Computed values

When Sr2Sb2O2Te3 (C2/m) is calculated with r²SCAN+rVV10, the electron effective mass for density of states calculations is 1.4 m_0, the N_c at 300 K is 4.3e+19 cm⁻³, the energy separation to the next conduction band is 1.03 eV, the valence-band hole effective mass is 0.25 m_0, the m*_DOS,h is 0.32 m_0 and the effective density of states in the valence band at 300 K is 4.5e+18 cm⁻³.

We ran r2SCAN on Ba2GaSbO6 (Fm-3m) and found that its electron effective mass for density of states calculations is 0.18 m_0, its N_c at 300 K is 1.9e+18 cm⁻³, its energy separation to the next conduction band is 4.57 eV, its valence-band hole effective mass is 1.9 m_0, its m*_DOS,h is 6.4 m_0 and its effective density of states in the valence band at 300 K is 4.1e+20 cm⁻³.

When Tl2LaTbSe4 (P2/m) is calculated with r²SCAN+rVV10, the electron effective mass for density of states calculations is 1.1 m_0, the N_c at 300 K is 3e+19 cm⁻³, the energy separation to the next conduction band is 0.14 eV, the valence-band hole effective mass is 0.33 m_0, the m*_DOS,h is 0.34 m_0 and the effective density of states in the valence band at 300 K is 4.9e+18 cm⁻³.

When PbInF4 (P-1) is calculated with r2SCAN, the electron effective mass for density of states calculations is 1.4 m_0, the N_c at 300 K is 4.3e+19 cm⁻³, the energy separation to the next conduction band is 0.59 eV, the valence-band hole effective mass is 6.7 m_0, the m*_DOS,h is 9.5 m_0 and the effective density of states in the valence band at 300 K is 7.4e+20 cm⁻³.

We ran r²SCAN+rVV10 on CsCdRuBr6 (C2) and found that its electron effective mass for density of states calculations is 6.7 m_0, its N_c at 300 K is 4.3e+20 cm⁻³, its gap to the next-higher conduction band in the same spin channel is 0.00 eV, its separation between the spin-up and spin-down conduction band minima is 1.15 eV, its valence-band hole effective mass is 12 m_0 and its m*_DOS,h is 8.7 m_0.

When Pb2CoWO6 (C2/m) is calculated with r²SCAN+U, the electron effective mass for density of states calculations is 1.3 m_0, the N_c at 300 K is 3.9e+19 cm⁻³, the gap to the next-higher conduction band in the same spin channel is 0.22 eV, the valence-band hole effective mass is 2.7 m_0, the m*_DOS,h is 3.9 m_0 and the effective density of states in the valence band at 300 K is 2e+20 cm⁻³.

We ran r²SCAN+rVV10 on C10H8B2N4F4 (C2/m) and found that its electron effective mass for density of states calculations is 1.7 m_0, its N_c at 300 K is 5.3e+19 cm⁻³, its energy separation to the next conduction band is 1.77 eV, its valence-band hole effective mass is 1.6 m_0, its m*_DOS,h is 1.9 m_0 and its effective density of states in the valence band at 300 K is 6.4e+19 cm⁻³.

We ran r²SCAN+rVV10 on BaPaTaS6 (P-31c) and found that its electron effective mass for density of states calculations is 14 m_0, its N_c at 300 K is 1.3e+21 cm⁻³, its energy separation to the next conduction band is 0.00 eV, its valence-band hole effective mass is 1.5 m_0, its m*_DOS,h is 1.5 m_0 and its effective density of states in the valence band at 300 K is 4.4e+19 cm⁻³.

We ran r²SCAN+rVV10 on K2AgVS4 (Fddd) and found that its electron effective mass for density of states calculations is 5.6 m_0, its N_c at 300 K is 3.3e+20 cm⁻³, its energy separation to the next conduction band is 0.00 eV, its valence-band hole effective mass is 1.3 m_0, its m*_DOS,h is 2.2 m_0 and its effective density of states in the valence band at 300 K is 8.3e+19 cm⁻³.

When Tl6SnBr8 (R-3) is calculated with r²SCAN+rVV10, the electron effective mass for density of states calculations is 2.5 m_0, the N_c at 300 K is 9.8e+19 cm⁻³, the energy separation to the next conduction band is 0.04 eV, the valence-band hole effective mass is 3.5 m_0, the m*_DOS,h is 7.5 m_0 and the effective density of states in the valence band at 300 K is 5.2e+20 cm⁻³.

When NbTeI3 (P2/c) is calculated with r²SCAN+rVV10, the electron effective mass for density of states calculations is 2.1 m_0, the N_c at 300 K is 7.7e+19 cm⁻³, the energy separation to the next conduction band is 0.03 eV, the valence-band hole effective mass is 1.4 m_0, the m*_DOS,h is 1.6 m_0 and the effective density of states in the valence band at 300 K is 5e+19 cm⁻³.

We ran r2SCAN on MnGa2Se2S2 (C2) and found that its electron effective mass for density of states calculations is 1.8 m_0, its N_c at 300 K is 5.9e+19 cm⁻³, its gap to the next-higher conduction band in the same spin channel is 0.09 eV, its valence-band hole effective mass is 2.3 m_0, its m*_DOS,h is 4.3 m_0 and its effective density of states in the valence band at 300 K is 2.2e+20 cm⁻³.

When Ca2Te3O8 (C2/c) is calculated with r2SCAN, the electron effective mass for density of states calculations is 2.5 m_0, the N_c at 300 K is 1e+20 cm⁻³, the energy separation to the next conduction band is 0.21 eV, the valence-band hole effective mass is 5.2 m_0, the m*_DOS,h is 6.1 m_0 and the effective density of states in the valence band at 300 K is 3.8e+20 cm⁻³.

We ran r²SCAN+rVV10 on K2Cu2NpTe4 (C2/m) and found that its electron effective mass for density of states calculations is 5.4 m_0, its N_c at 300 K is 3.1e+20 cm⁻³, its gap to the next-higher conduction band in the same spin channel is 0.02 eV, its valence-band hole effective mass is 0.92 m_0, its m*_DOS,h is 3.2 m_0 and its effective density of states in the valence band at 300 K is 1.4e+20 cm⁻³.

When RbV2MoO8 (P-1) is calculated with r²SCAN+U, the electron effective mass for density of states calculations is 3.5 m_0, the N_c at 300 K is 1.6e+20 cm⁻³, the gap to the next-higher conduction band in the same spin channel is 0.37 eV, the valence-band hole effective mass is 4.4 m_0, the m*_DOS,h is 9.7 m_0 and the effective density of states in the valence band at 300 K is 7.6e+20 cm⁻³.

When Li3LaP2 (P-3m1) is calculated with r2SCAN, the electron effective mass for density of states calculations is 1.0 m_0, the N_c at 300 K is 2.5e+19 cm⁻³, the energy separation to the next conduction band is 1.62 eV, the valence-band hole effective mass is 0.60 m_0, the m*_DOS,h is 2.0 m_0 and the effective density of states in the valence band at 300 K is 7.2e+19 cm⁻³.

When KAsSeO6 (P312) is calculated with r2SCAN, the electron effective mass for density of states calculations is 0.70 m_0, the N_c at 300 K is 1.5e+19 cm⁻³, the energy separation to the next conduction band is 2.07 eV, the valence-band hole effective mass is 11 m_0, the m*_DOS,h is 28 m_0 and the effective density of states in the valence band at 300 K is 3.8e+21 cm⁻³.

When C13H13ClCuN2O3 (P-1) is calculated with r²SCAN+rVV10, the electron effective mass for density of states calculations is 20 m_0, the N_c at 300 K is 2.2e+21 cm⁻³, the gap to the next-higher conduction band in the same spin channel is 0.00 eV, the separation between the spin-up and spin-down conduction band minima is 0.52 eV, the m*_DOS,h is 14 m_0 and the effective density of states in the valence band at 300 K is 1.3e+21 cm⁻³.

When Zr2I3Cl3 (Amm2) is calculated with r²SCAN+rVV10, the electron effective mass for density of states calculations is 2.9 m_0, the N_c at 300 K is 1.2e+20 cm⁻³, the energy separation to the next conduction band is 0.23 eV, the valence-band hole effective mass is 0.33 m_0, the m*_DOS,h is 3.0 m_0 and the effective density of states in the valence band at 300 K is 1.3e+20 cm⁻³.

When RbBaCl3 (R3c) is calculated with r²SCAN+rVV10, the electron effective mass for density of states calculations is 0.49 m_0, the N_c at 300 K is 8.5e+18 cm⁻³, the energy separation to the next conduction band is 1.10 eV, the valence-band hole effective mass is 20 m_0, the m*_DOS,h is 27 m_0 and the effective density of states in the valence band at 300 K is 3.5e+21 cm⁻³.

We ran r²SCAN+U+rVV10 on Tl2MnPdBr6 (C2/m) and found that its electron effective mass for density of states calculations is 4.6 m_0, its N_c at 300 K is 2.5e+20 cm⁻³, its gap to the next-higher conduction band in the same spin channel is 0.04 eV, its valence-band hole effective mass is 5.5 m_0, its m*_DOS,h is 8.2 m_0 and its effective density of states in the valence band at 300 K is 5.9e+20 cm⁻³.

We ran r2SCAN on K4GeO3(NH2)2 (P21/c) and found that its electron effective mass for density of states calculations is 0.48 m_0, its N_c at 300 K is 8.3e+18 cm⁻³, its energy separation to the next conduction band is 1.06 eV, its valence-band hole effective mass is 17 m_0, its m*_DOS,h is 18 m_0 and its effective density of states in the valence band at 300 K is 2e+21 cm⁻³.

When (NH4)4P4S8·2H2O (Pbam) is calculated with r²SCAN+rVV10, the electron effective mass for density of states calculations is 3.8 m_0, the N_c at 300 K is 1.9e+20 cm⁻³, the energy separation to the next conduction band is 0.00 eV, the valence-band hole effective mass is 3.1 m_0, the m*_DOS,h is 3.3 m_0 and the effective density of states in the valence band at 300 K is 1.5e+20 cm⁻³.

When MgHgS2 (I-42d) is calculated with r2SCAN, the electron effective mass for density of states calculations is 0.22 m_0, the N_c at 300 K is 2.5e+18 cm⁻³, the energy separation to the next conduction band is 1.86 eV, the valence-band hole effective mass is 1.3 m_0, the m*_DOS,h is 1.6 m_0 and the effective density of states in the valence band at 300 K is 5.3e+19 cm⁻³.